Calculated properties

r²SCAN+D3(BJ)-ATM gives Ac1 B1 Li2 S4 (space group I$\bar{4}$2m) a m$_h$* (harmonic average over directions) of 0.780 m_0.
HSE06 hybrid DFT gives Au1 Bi3 Cu2 Sr6 (space group Immm) (remark: doubtful) a m$_h$* (harmonic average over directions) of 0.113 m_0.
r²SCAN+rVV10 predicts that Cd2 Se1 Te3 Zn2 (space group P3m1) has a m$_h$* (harmonic average over directions) of 0.245 m_0.
HSE06 hybrid DFT gives Cd1 H6 Pt1 (space group R$\bar{3}$) (remark: doubtful) a m$_h$* (harmonic average over directions) of 0.419 m_0.
r2SCAN meta-GGA predicts that Cd1 Mg1 S1 Se2 Te1 Zn2 (space group Pm) has a m$_h$* (harmonic average over directions) of 0.339 m_0, a maximum phonon frequency at Γ (simulation cell) of 302.4 cm⁻¹ and an alloy formation enthalpy from the Pm parent compounds MgZn$_2$CdS$_2$Se$_2$ and MgZn$_2$CdTe$_2$Se$_2$ of 20.16 meV per atom.
r²SCAN+rVV10 predicts that Ag1 In1 Mn1 Te3 (space group P1) (remark: doubtful) has a m$_h$* (harmonic average over directions) of 0.720 m_0.
DFT (PBEsol) predicts that Au4 Rb4 S3 Se1 (space group Imm2) has a m$_h$* (harmonic average over directions) of 0.822 m_0, a G$_H$ of 6.92 GPa, a modulus of elasticity (Hill average) of 17.95 GPa, a maximum phonon frequency at Γ (simulation cell) of 333.6 cm⁻¹, an alloy formation enthalpy from the Cmcm parent compounds RbAuS and RbAuSe of 1.081 meV per atom and a Poisson's ratio (Voigt–Reuss–Hill average) of 0.297.
MGGAC gives Be2 S1 Se1 (space group I$\bar{4}$2d) a m$_h$* (harmonic average over directions) of 0.604 m_0.
r²SCAN+D3(BJ) predicts that KAgZnSeS (space group P-1) has a m$_h$* (harmonic average over directions) of 0.616 m_0.
r2SCAN meta-GGA gives Be1 Cd1 Te4 Zn2 (space group Pm) a m$_h$* (harmonic average over directions) of 0.282 m_0.
DFT (PBEsol) predicts that β-BaHfP$_2$O$_8$ (remark: doubtful) has a m$_h$* (harmonic average over directions) of 1.953 m_0.
DFT-LDA gives Cu2CdGeS3Se (space group Cm) (remark: doubtful: the gap is so narrow that the bands may be inverted) a m$_h$* (harmonic average over directions) of 0.439 m_0.
optB86b-vdW gives Cd1 K2 S3 Se1 Sn1 (space group Cm) (remark: doubtful) a m$_h$* (harmonic average over directions) of 1.589 m_0.
DFT (PBEsol) predicts that InAlMo2O8 (space group P-3m1) (remark: doubtful) has a m$_h$* (harmonic average over directions) of 2.662 m_0.
r2SCAN meta-GGA gives Al2 Au2 Se3 Te1 (space group C2) (remark: doubtful) a m$_h$* (harmonic average over directions) of 0.565 m_0.
r2SCAN meta-GGA gives Bi2 O7 Si2 (space group C2/m) a m$_h$* (harmonic average over directions) of 0.930 m_0.